Computed values

[HSE] alpha-Al2O3, nearest-neighbor Zn(Al)–v(Al) pair, charge -1, spin 3/2, about C1 symmetry, nucleus: Al with 6 O at 1.82 to 2.00 Å, 3.71 Å from the atom with the most spin, mean of 2 alike (remark: the ground state is unsure; the isotropic part lacks core polarization): isotropic ²⁷Al HFCC = -8.17 MHz, ²⁷Al anisotropic hyperfine constant b (A∥ = a + 2b) = 0.48 MHz